First-principles data

amorphous ternary oxide containing indium and zinc in a mole ratio of 1 to 5, O atom (bonded to 2 In and 2 Zn; 3.24 Å from the defect) at an O vacancy (charge +2; the missing O was bonded to 1 In and 3 Zn; nearest metals Zn at 2.4 Å, Zn at 2.5 Å, Zn at 2.7 Å, Zn at 3.1 Å and In at 3.1 Å) by r2SCAN meta-GGA (remark: not checked against measurements; a learned potential made the glass; includes a lasting rearrangement of the glass; without the cell's charged background, about 0.2 eV higher per unit of positive charge; with the core hole its sign may differ) -> O 1s binding energy shift in the initial-state approximation, relative to the O mean in the pristine film 0.28 eV, O 1s binding energy shift in the initial-state approximation, relative to the same atom without the defect -0.01 eV
magnesium oxide, Fe atom occupying a Mg lattice site, +1 charge state with 5 unpaired e⁻ by PBEsol (partly with r2SCAN force constants) + T-matrix (remark: not checked against measurements; the defect's scattering is probably a little low; a charged defect's resonance can depend on the cell's size; leaves out scattering by the defect's spin or reorientation) -> lowest phonon scattering resonance frequency (sharp or broad) from phase-shift analysis 5.9 THz